rev-vdW-DF2 gives P absorbed interstitially just under the Al-terminated Al3Ti(110) surface (1.4 × 10¹⁴ P atoms/cm², most stable position down to a depth of 2.15 Å) (remark: a host atom moved far off its site; metastable, as a structure with a displaced host atom lies over 1 eV lower) a height of P above the clean surface's top atoms of -1.31 Å, a distance from P to the nearest Al of 2.25 Å, a distance from P to the nearest Ti of 2.63 Å and a Bader charge of P of -2.53 e. rev-vdW-DF2 predicts that the activated complex for phosphorus diffusion into the aluminum-terminated (100) face of RuAl (1.4 P atoms/nm², between the most stable surface site and the most stable site 2.15–4.3 Å below the surface) (remark: the saddle leads to a state with a displaced host atom) has a height of P above the clean surface's top atoms of -3.97 Å, a distance from P to the nearest Ru of 2.14 Å, a distance from P to the nearest Al of 2.14 Å and a Bader charge of P of -0.81 e. rev-vdW-DF2 gives P_ad on the (100) face of Pd (1.6 P/nm², most stable site) a height of P above the clean surface's top atoms of 0.67 Å, a distance from P to the nearest Pd of 2.22 Å and a Bader charge of P of 0.37 e.